First-principles data

When the oxidative attack of H2O2 together with HF on the Si–Si bond of the silicon model cluster SiH2(OH)-SiH3 in water (3 additional explicit waters, 1 M preassociated etchant, alternative (not the lowest) path, multistep oxidation) is calculated with DLPNO-CCSD(T)/CBS//B3LYP-D4 plus ωB97M-V/SMD solvation (remark: this method missed its lab check), the free energy of activation ΔG_act (25 °C, max. rise from reactants or any prior minimum) is 105.2 kJ/mol. We ran r²SCAN on an O atom (bonded to 2 Ga and 1 Zn; 2.88 Å from the defect) at an O vacancy with two H 2.7 and 4.2 Å away (charge +2; as one H on metal and a hydroxyl; the missing O was bonded to 3 Ga; the metals nearest to the vacant site are Ga at 2.0 Å, Ga at 2.1 Å, Ga at 2.4 Å, Ga at 2.8 Å and Ga at 3.4 Å) in amorphous Ga-Zn-O with Ga:Zn = 5:1 (remark: not checked against measurements; a learned potential made the glass; without the cell's charged background, about 0.2 eV higher per unit of positive charge; with the core hole its sign may differ) and found that its ΔEB(O 1s, initial state) with respect to the pristine-film O average is -0.56 eV and its initial-state O 1s core-level binding energy shift relative to the same atom in the defect-free structure is -0.24 eV. We ran r2SCAN+rVV10//rev-vdW-DF2 on the reaction 5 Ti(CH3)2Cp2(g) + 13 SiH4(g) → Ti5Si3(s) + 10 cyclo[CH(SiH3)CHCHCHCH](g) + 5 C2H4(g) + 16 H2(g) (remark: this method missed its lab check, putting depositions too far uphill) and found that its ΔEel for the reaction is 9.83 eV, its thermodynamic driving force as ΔG of reaction at 200 °C, each gas at 1 bar is -0.01 eV, its thermodynamic driving force as ΔG of reaction at 300 °C, each gas at 1 bar is -1.79 eV and its thermodynamic driving force as ΔG of reaction at 400 °C, each gas at 1 bar is -3.60 eV. When aqueous [As(C6H4O2)2(OH)2]⁻ (octahedral, singlet, ligand bound by 4 phenolic O; ligand, in any protonation state: catecholate) is calculated with ωB97M-V/SMD//B3LYP-D4 with 12 explicit outer waters, the total IAO charge of the explicit outer hydration shell is -0.20 e. We ran r²SCAN on P63mc 4H-SiC with 2.78% V occupancy of the C sublattice (1.3×10²¹ cm⁻³) (dopants neutral and periodically repeated, site with 4 Si nearest neighbours (hexagonal), cell held at the undoped r2SCAN lattice, Wyckoff site symmetry m, SOC off) (remark: not checked against measurements; another form is close in energy, and other methods may prefer it) and found that its calculated lowest minority-spin in-gap impurity band centre, E − E_VBM is 0.58 eV, its calculated bottom of the lowest minority-spin impurity band in the gap, above the valence band edge is 0.48 eV, its calculated E_top − E_VBM of the lowest minority-spin in-gap impurity band is 0.64 eV, its occupancy of the lowest minority-spin impurity band in the band gap is 100 %, its localization on V of the lowest minority-spin impurity band in the gap is 44 % and its fraction of the lowest minority-spin in-gap impurity band localized on the neighbors of V is 23 %. When an O atom (bonded to 3 Ga; 2.43 Å from the defect) at interstitial H (charge -1; as H on metal; nearest metals Ga at 1.6 Å, Ga at 1.6 Å, Ga at 2.5 Å, Ga at 3.1 Å and Ga at 3.3 Å) in amorphous indium gallium zinc oxide with an atomic ratio of In:Ga:Zn = 1:4:1 is calculated with LAK on r2SCAN geometries (remark: such values missed their lab check; a learned potential made the glass; usually not the lowest form at this charge; includes a lasting rearrangement of the glass), the ¹⁷O quadrupolar coupling constant C_Q is -2.68 MHz. When the antipolar Pbca phase of HfO2 with 12.5% Ce substitution on the cation sublattice (film constrained in plane to the (111) net of the polar phase, biaxially strained by +2%, own lowest-energy orientation, alloy modeled by one Hf28Ce4O64 SQS) is calculated with HSE06 on r2SCAN+rVV10 geometries (remark: not checked against measurements), the total energy difference with respect to the Pca2_1 ferroelectric film is 7.5 meV per formula unit. We ran r2SCAN+rVV10 on the Mo/o-ZrO2/Mo stack in short circuit ((001)-oriented Pca2_1 film, (110)-oriented metal) (8 cation planes thick, bcc Mo strained to fit the film, abrupt single-domain model, polarization counted from cubic fluorite, with 1/2 O added and 1/2 H added for each outermost cation at its top interface, polarized toward the top interface) (remark: not checked against measurements) and found that its Ez in the film (+z along the out-of-plane polarization) is -0.5 MV/cm. We ran HSE on a defect pair of a substitutional Ca impurity at the Ga site and a missing O atom (Ca(Ga)–V(O)) in beta-Ga2O3 (No. 12) (mean bond lengths 1.91 Å to the 3 Ga neighbours of the O site and 2.00 Å to the 6 O neighbours of the Ga site, net magnetization 1 μB at charge 0 and 0 μB at charge -1, metastable configuration of charge -1) (remark: one charge is never the lowest (negative U); the host also self-traps holes; such energies were too low in their lab check) and found that its vertical optical emission energy, defect to valence band, charge -1 before capture is 1.77 eV. When a defect pair of a substitutional La impurity at the Hf site and a substitutional La impurity at the Zr site (La(Hf)–La(Zr)) in hafnium zirconium oxide (HfZrO4) (No. 7) (polar orthorhombic phase, Hf and Zr in alternate (001) planes, charge -1, spin 1/2, about C1 symmetry, nucleus: Hf with 7 O at 1.99 to 2.23 Å, 2.21 Å from the atom with the most spin) is calculated with PBEsol on HSE06 geometries (remark: this charge is never the stable one; the defect's images may have set the spin's place; the isotropic part lacks core polarization), the ¹⁷⁷Hf isotropic hyperfine parameter a_iso is -18.2 MHz and the ¹⁷⁷Hf dipolar HFC A_dip (A∥ = A_iso + 2A_dip) is -0.45 MHz. We ran HISS on interstitial O in amorphous Ga-Zn-O with an Ga/Zn atomic ratio of 1/1 (avg. over sites) (remark: a learned potential made the glass; not checked against measurements, and a related check on crystals missed) and found that its charge-state transition level (0/2−) under the CBM is 1.85 eV and its charge-state transition level (0/2−) referenced to the VBM is 2.00 eV. When the etch step (*N)2(*NH)Ti(NH2) + HF(g) → (*N)2(*NH)TiF + NH3(g) (HF replacing NH2; Ti in place of the reacting Si atom) on β-Si3N4(0001) with 6.0 × 10¹⁴ NH2/cm² and 6.0 × 10¹⁴ NH/cm² (simulation cell of 1.50 nm²) is calculated with r2SCAN+rVV10 (remark: this method missed its lab check on barriers; a higher saddle may lie on the way; the saddle covers only a later part of the step), the forward barrier from the starting geometry of the path is 0.02 eV, the transition-state energy relative to the separated reactants is -1.42 eV and the overall activation energy (maximum energy rise from any state to any later state, desorption included) is 0.27 eV. When a defect pair of a substitutional Fe impurity at the Ga site and a substitutional Mg impurity at the Ga site (Fe(Ga)–Mg(Ga)) in gallium nitride (GaN) (charge -1, spin 5/2, about Cs symmetry, nucleus: Ga with 4 N at 1.94 to 1.95 Å, 3.18 Å from the atom with the most spin) is calculated with DD-PBE0 on HSE06 geometries, the CQ(⁶⁹Ga) is -1.35 MHz and the Voronoi spin population of the atom is 0.009 electrons. When Cl(i) migration in tungsten silicide (WSi2) (No. 139) (in the (001) plane, along the fastest direction, HCl and H2 at 1 bar each, hypothetical dilute solid solution with no compound phases) is calculated with PBEsol + harmonic transition-state theory on rescaled r2SCAN geometries and vibrations (remark: not checked against measurements), the log₁₀ of the permeability Φ (atoms m⁻¹ s⁻¹) at 100 °C is -128.7, the log₁₀ of the permeability Φ (atoms m⁻¹ s⁻¹) at 400 °C is -63.7 and the log₁₀ of the permeability Φ (atoms m⁻¹ s⁻¹) at 800 °C is -33.5. We ran PBEsol on HSE06 geometries on C on O's site next to Zr on Hf's site in monoclinic HfO2 (P21/c) (charge +3, spin 1/2, on the O site with 3 Hf at a mean 2.08 Å, about C1 symmetry) and found that its spin population summed over all C atoms is 0.49 electrons, its spin population summed over all Hf atoms is 0.17 electrons, its spin population summed over all O atoms is 0.33 electrons and its spin population summed over all Zr atoms is 0.01 electrons. We ran r2SCAN+rVV10 on the reaction AsH2C(CH3)3(g) + CH3* → AsHC(CH3)3* + CH4(g) (exchange with a surface group; the molecule's H atom bonds to the surface group's C atom, and the rest of the molecule stays on the surface) at a surface In atom on InAs (110) surface, otherwise clean (H* on an As next to the site, 1.57 nm² cell) and found that its change in activation energy on including ZPE, with the adsorbed state as the initial state is -0.08 eV, its zero-point energy correction to the transition-state energy relative to the separated reactants is -0.06 eV, its ΔZPE_ads before reaction is 0.01 eV and its ZPE correction to the reaction energy, separated reactants → separated products is 0.04 eV.